crystal & case & method & remark & NQCC C_Q for ²H [MHz] & ηQ \\
\hline
amorphous InGaZnO4 of low density (4.75 g/cm³) & H atom (of a hydroxyl; nearest O at 0.967 and 2.21 Å; its O has Zn at 2.12 Å (which has 3 O), In at 2.18 Å (5 O), In at 2.32 Å (5 O)) at interstitial H (charge -1; as a hydroxyl; nearest metals In at 2.5 Å, Zn at 2.6 Å, In at 2.8 Å, Zn at 2.8 Å and Zn at 2.8 Å) & r2SCAN & such values missed their lab check, which had only other elements; a learned potential made the glass; metals trap two of the electrons, and in HSE06 such forms are almost never as stable as charge +1; includes a lasting rearrangement of the glass & 0.299 & 0.01 \\